Calculated properties

Formula	Space group	Method	Result
CePtH	Cmcm	DFT-r2SCAN	N(E_F) with SOC 0.82 per eV per atom
Sr2Pt2Zn	C2/c	DFT-r2SCAN	N(E_F) with SOC 0.33 per eV per atom
Sc5HfIn6	Immm	DFT-r2SCAN	N(E_F) with SOC 0.52 per eV per atom
PdSbSe4	C2/m	r2SCAN+rVV10	N(E_F) with SOC 0.64 per eV per atom
FeRhIrPd	P4mm	DFT-r2SCAN	N(E_F) with SOC 1.00 per eV per atom
Ca4PtGa3	Pmm2	DFT-r2SCAN	N(E_F) with SOC 0.58 per eV per atom
Ta6Mo5Sb	Immm	DFT-r2SCAN	N(E_F) with SOC 0.44 per eV per atom
Pd2AuBi	Fm-3m	DFT-r2SCAN	N(E_F) with SOC 0.35 per eV per atom
LaPd6Pt6	Immm	DFT-r2SCAN	N(E_F) with SOC 1.07 per eV per atom
YBi3Ru4O14	R-3m	DFT-r2SCAN	N(E_F) with SOC 0.26 per eV per atom
Au5As	P4/mmm	DFT-r2SCAN	N(E_F) with SOC 0.30 per eV per atom
La3Ir2Si2	Cmcm	DFT-r2SCAN	N(E_F) with SOC 0.61 per eV per atom; spin-orbit-corrected cohesive energy E_coh 5.76 eV/atom